First-principles data

Formula	Symmetry	Case	Theory	Remark	Result
orthorhombic CsCuSe	Cmcm	-	DFT (LDA)	-	lowest optical-branch frequency at the BZ center (negative for an imaginary mode) 21.53 1/cm
tetragonal CsMg$_{2}$GaSe$_{4}$	I$\bar{4}$2m	-	DFT-PBEsol	-	lowest optical-branch frequency at the BZ center (negative for an imaginary mode) 42.99 1/cm
monoclinic Cd$_{3}$HgZn$_{2}$Te$_{6}$	Cm	ε$_{biax}$ = +2% in the (100) plane	DFT-PBEsol	-	lowest optical-branch frequency at the BZ center (negative for an imaginary mode) 26.00 1/cm
tetragonal ZrMo$_{3}$Ge$_{2}$	I4mm	-	PET-MAD-S 1.6 (machine-learned potential)	doubtful: it relaxed to a cell whose proportions differ from the given one's by over 8%	lowest optical-branch frequency at the BZ center (negative for an imaginary mode) 92.42 1/cm
tetragonal BaPdZnAs$_{2}$	I$\bar{4}$m2	-	SevenNet-l3i5 (machine-learned potential)	-	lowest optical-branch frequency at the BZ center (negative for an imaginary mode) -39.81 1/cm
tetragonal Ag$_{2}$SbAlTe$_{4}$	I$\bar{4}$	-	DFT-r2SCAN	-	lowest optical-branch frequency at the BZ center (negative for an imaginary mode) 21.45 1/cm
hexagonal TiZnGe	P$\bar{6}$m2	-	HSEsol	-	lowest optical-branch frequency at the BZ center (negative for an imaginary mode) 61.88 1/cm
cubic Mg$_{4}$AlNbO$_{8}$	F$\bar{4}$3m	-	PET-MAD-S 1.6 (machine-learned potential)	-	lowest optical-branch frequency at the BZ center (negative for an imaginary mode) 159.7 1/cm; average lattice thermal conductivity at 300 K 10.78 W m-1 K-1; mean phonon thermal conductivity κ$_{ph}$ at 300 K, excluding phonon-isotope scattering 10.91 W m-1 K-1
CsYSeTe	R3m	-	DFT-r2SCAN	-	lowest optical-branch frequency at the BZ center (negative for an imaginary mode) 54.18 1/cm; orientationally averaged electronic relative permittivity ε$_{r}$,∞ 5.475; mean long-wavelength refractive index 2.340; extraordinary minus ordinary refractive index -0.246
Cu2CdVS2Se2	Fmm2	-	DFT-r2SCAN	-	lowest optical-branch frequency at the BZ center (negative for an imaginary mode) 56.82 1/cm
tetragonal Nb$_{2}$Co	I4/mcm	ε$_{biax}$ = +1.5% in the (110) plane	DFT-r2SCAN	-	lowest optical-branch frequency at the BZ center (negative for an imaginary mode) 130.7 1/cm
orthorhombic Y$_{2}$Fe$_{4}$SnSi$_{3}$	Amm2	-	DFT-PBEsol	doubtful: it relaxed to a cell whose proportions differ from the given one's by over 8%	lowest optical-branch frequency at the BZ center (negative for an imaginary mode) 95.46 1/cm
tetragonal CuIn$_{3}$As$_{2}$S$_{2}$	P$\bar{4}$m2	-	DFT-PBEsol	-	lowest optical-branch frequency at the BZ center (negative for an imaginary mode) 40.68 1/cm
trigonal RaMgBiH	P3m1	-	PET-MAD-S 1.6 (machine-learned potential)	-	lowest optical-branch frequency at the BZ center (negative for an imaginary mode) 54.73 1/cm
BaHfO5Si	C2/c, monoclinic	-	DFT-PBEsol	-	lowest optical-branch frequency at the BZ center (negative for an imaginary mode) 27.86 1/cm; orientationally averaged electronic relative permittivity ε$_{r}$,∞ 3.741; mean long-wavelength refractive index 1.934
BaSn2Ge2	I4/mmm	-	PET-OMat-S (machine-learned potential)	-	lowest optical-branch frequency at the BZ center (negative for an imaginary mode) 57.27 1/cm